DFT results

spinel Cr2CuTe4, (100) facet by r2SCAN => surface energy γ 0.57 J m-2
Hf4MgO32Sr23 (No. 38), (011) facet by r2SCAN => surface energy γ 0.65 J m-2
Ti6C (P-31m), (11-21) surface by r2SCAN => surface energy γ 2.28 J m-2
CdZn4S5 (I-4), (120) surface by r2SCAN => surface energy γ 0.52 J m-2
NaTe2Tm (No. 166), (10-17) facet by r2SCAN+rVV10 => surface energy γ 0.49 J m-2
In3Os (No. 136), (101) facet by r2SCAN+rVV10 (remark: may be polar) => surface energy γ 1.41 J m-2
Ir3Mg (No. 44), (001) facet by r2SCAN => surface energy γ 2.28 J m-2
Ge5La4Si2 (No. 10), (100) facet by r2SCAN => surface energy γ 0.69 J m-2
As2CdSr2 (No. 36), (021) facet by r2SCAN+rVV10 (remark: may be polar) => surface energy γ 0.90 J m-2
Bi6GaO36Y17 (No. 1), (210) facet by r2SCAN => surface energy γ 1.00 J m-2
AgPd3S4 (P42/m), (110) surface by r2SCAN => surface energy γ 0.73 J m-2
Pd7Se2 (No. 14), (001) facet by r2SCAN (remark: perhaps lowered by a distortion) => surface energy γ 1.02 J m-2
HoCuGe (P63mc), (11-24) surface by r2SCAN => surface energy γ 1.46 J m-2
C2ScTa (No. 166), (10-14) facet by r2SCAN+rVV10 => surface energy γ 1.90 J m-2
B2Ni5 (No. 15), (110) facet, no spin by PBEsol => surface energy γ 2.77 J m-2
Ba2O3Pb (No. 2), (100) facet by r2SCAN => surface energy γ 0.25 J m-2
GdIrMg2 (No. 63), (130) facet by r2SCAN => surface energy γ 1.01 J m-2
Ag16B8Ga8SSe31 (No. 1), (1-10) facet by r2SCAN => surface energy γ 0.29 J m-2
BeAl2SiN4 (Pc), (010) surface by r2SCAN+rVV10 => surface energy γ 2.08 J m-2
N2SbSc3 (No. 194), (10-11) facet by r2SCAN+rVV10 => surface energy γ 1.47 J m-2
As16Cd3In8RuSn4 (No. 119), (001) facet by r2SCAN+rVV10 => surface energy γ 0.87 J m-2
Ba16Ag8Sc7AlO32 (I4/mmm), (111) surface by r2SCAN => surface energy γ 0.89 J m-2
As2Ba2Cd (No. 36), (150) facet by r2SCAN => surface energy γ 0.61 J m-2
GeN2Zr3 (No. 194), (10-10) facet by r2SCAN => surface energy γ 1.59 J m-2
Ir3Th (No. 166), (01-15) facet by r2SCAN => surface energy γ 2.13 J m-2
Y2Sc3Pd4Si6 (Immm), (001) surface by r2SCAN => surface energy γ 1.58 J m-2
Ge4Te3Se (R3m), (10-11) surface by r2SCAN+rVV10 => surface energy γ 0.35 J m-2
BeP2Sn (No. 122), (211) facet by r2SCAN (remark: may be polar) => surface energy γ 1.07 J m-2
Zr9O2N4 (P-3c1), (10-10) surface by r2SCAN => surface energy γ 2.05 J m-2
Se7Sn5 (No. 12), (100) facet by r2SCAN => surface energy γ 0.14 J m-2
La6MoO12 (No. 148), (10-10) facet by r2SCAN => surface energy γ 0.82 J m-2
ErMgAu (P-62m), (21-31) surface by r2SCAN => surface energy γ 1.19 J m-2